First-principles data

With r²SCAN, we obtain for an In dopant on a Ti site (In$_{\mathrm{Ti}}$) in tetragonal barium metatitanate (remark: the perfect host is probably unstable at 0 K) a nearest-neighbour In–O distance, charge state +1 of 2.09 Å and an In off-site displacement, q = +1 of 0.05 Å.
Calculations on an In dopant on a Zr site (In$_{\mathrm{Zr}}$) in monoclinic zirconium(IV) oxide (P2$_1$/c) with r²SCAN yield a nearest-neighbour In–O distance, charge state +1 of 2.09 Å and an In off-site displacement, q = +1 of 0.20 Å.
With DD-RSH-CAM, we obtain for an In dopant on a Zn site (In$_{\mathrm{Zn}}$) in ordered Mg$_{0.5}$Zn$_{0.5}$O (Pmc2$_1$) (alloy with an ordered atomic arrangement) a nearest-neighbour In–O distance, charge state +1 of 2.03 Å and an In off-site displacement, q = +1 of 0.04 Å.
Calculations on an In dopant on a Hf site (In$_{\mathrm{Hf}}$) in ordered Hf$_{0.5}$Zr$_{0.5}$O$_2$ (P-1) (alloy with an ordered atomic arrangement) with DD-RSH-CAM (remark: this charge state isn't settled) yield a nearest-neighbour In–O distance, charge state +3 of 2.07 Å and an In off-site displacement, q = +3 of 0.27 Å.
With r²SCAN, we obtain for an In dopant on a Ta site (In$_{\mathrm{Ta}}$) in ferroelectric strontium bismuth tantalum oxide (remark: this charge state isn't settled) a nearest-neighbour In–O distance, charge state -1 of 2.05 Å, an In off-site displacement, q = -1 of 0.17 Å, a nearest-neighbour In–O distance, charge state -2 of 2.07 Å and an In off-site displacement, q = -2 of 0.05 Å.